According to PBEsol on r2SCAN+rVV10 geometries, an m-HfO2 (-111) slab in vacuum (P21/c, 6 cation layers) (adsorbate-free, 2 Lu substituted for Hf and 1 O removed per 44 Å² cell, Lu one cation layer below the outermost) (remark: not checked against measurements) has a solution energy (taking up bixbyite Lu2O3 and giving off monoclinic HfO2) of 0.536 eV per Lu and a change on doping in the vacuum-level step (face near the dopants minus far face) of -0.17 eV.